[Si(C3H2O4)(C3H3O4)(OH)(H2O)2] dissolved in water (octahedral, singlet, ligand bound by 3 carboxyl O, protonated at carboxyl O; ligand, in any protonation state: malonate) was studied in B3LYP-D4/C-PCM with 12 explicit outer waters, where its average Si–O(carboxyl) bond length equals 1.785 Å, its average Si–OH bond length equals 1.696 Å, its average Si–Ow bond distance equals 1.839 Å, its number of H-bonds donated by the solute to the outer waters equals 4 and its H-bond count with outer waters (solute as acceptor) equals 6.
[Si(C3H3O4)(OH)3(H2O)] dissolved in water (trigonal bipyramidal, singlet, ligand bound by 1 carboxyl O, protonated at carboxyl O; ligand, in any protonation state: malonate) was studied in B3LYP-D4/C-PCM with 12 explicit outer waters, where its average Si–O(carboxyl) bond length equals 1.832 Å, its average Si–OH bond length equals 1.661 Å, its average Si–Ow bond distance equals 1.854 Å, its number of H-bonds donated by the solute to the outer waters equals 4 and its H-bond count with outer waters (solute as acceptor) equals 5.
Within B3LYP-D4/C-PCM with 12 explicit outer waters, [Si(C2H3O2)2(OH)4]²⁻ in aqueous solution (octahedral, singlet, ligand bound by 2 carboxyl O; ligand, in any protonation state: acetate) is found to have an average Si–O(carboxyl) bond length of 1.954 Å, an average Si–OH bond length of 1.743 Å, a number of H-bonds donated by the solute to the outer waters of 2 and a H-bond count with outer waters (solute as acceptor) of 8.